Computed values

## ordered Rb$_{2.5}$K$_{1.5}$ThSe$_{4}$ in P1
DFT (LDA) results
remark: doubtful: it includes the strain energy of another functional's geometry
ΔE$_{mix}$ vs. C2/m K$_{4}$ThSe$_{4}$ and C2/m Rb$_{4}$ThSe$_{4}$: 2.410 meV/atom

## ThKRb$_{3}$Se$_{4}$ in P1
DFT-r2SCAN results
ΔE$_{mix}$ vs. C2/m K$_{4}$ThSe$_{4}$ and C2/m Rb$_{4}$ThSe$_{4}$: 2.038 meV/atom